reaction Ru(PhEt)(chd)* + O* → Ru(cyclo[C(CHCH3)CHCHCHCHCH])(chd)* + OH* on Ru(0001), PhEt: ethylbenzene, chd: 1,3-cyclohexadiene by harmonic transition-state theory on rev-vdW-DF2 (remark: this method missed its lab check on barriers; an adsorbate's ring lies on the surface, and has nearly left its metal) → base-10 logarithm of the per-site reverse rate constant in s⁻¹ at 300 °C and unit coverages -15.2
reaction Ni(EtCp)2* → Ni(cyclo[C(CHCH3)CHCHCHCH])(EtCp)* + H* on Ni-terminated δ-Ni2Si(100) (axes b < a < c) by harmonic transition-state theory on rev-vdW-DF2 (remark: this method missed its lab check on barriers; an adsorbate's ring lies on the surface, and has nearly left its metal) → base-10 logarithm of the per-site reverse rate constant in s⁻¹ at 300 °C and unit coverages -13.1